DFT results

| formula | symmetry | theory | remark | result |
|---|---|---|---|---|
| TmNiI | P-3m1 | r2SCAN+rVV10 | 4f levels left out | E_exf per unit area 14.7 meV/Å^2; ionisation energy of a free-standing layer 4.329 eV; computed Eg(monolayer) − Eg(bulk) 0.00 eV; work function difference ΔΦ between the two faces of a free-standing layer 0.00 eV |
| monoclinic AsSe2 | No. 5 | r2SCAN+rVV10 | - | E_exf per unit area 17.9 meV/Å^2 |